Computed values

- free-standing ZrO2 slab (parent phase: monoclinic P21/c, orientation: (011), cation layers: 8), with 3 × (O replaced by NH) on each face per 38 Å² cell: r2SCAN+rVV10 (remark: not checked against measurements; sensitive to the arrangement of H; the k-mesh can miss a band edge) E_ea relative to the bulk conduction-band edge (mean of both sides) 1.51 eV
- unsupported (112) nanosheet comprising 8 cationic layers of t-Hf0.5Zr0.5O2 (P42/nmc), indexed on a 3.6 × 3.6 × 5.2 Å cell, Hf and Zr in alternate planes, with 3 HCl taken up on each face per 37 Å² cell: r2SCAN+rVV10 (remark: not checked against measurements; it may have no barrier to the lower form; sensitive to the arrangement of H; only metastable; the k-mesh can miss a band edge) E_ea relative to the bulk conduction-band edge (mean of both sides) 4.33 eV
- a free-standing (010) film of 4 cation layers cut from polar orthorhombic (Pca21) HfO2, polar axis c, in-plane lattice relaxed, with areas as cut, bare: r2SCAN+rVV10 (remark: not checked against measurements; the k-mesh can miss a band edge) E_ea relative to the bulk conduction-band edge (mean of both sides) 2.99 eV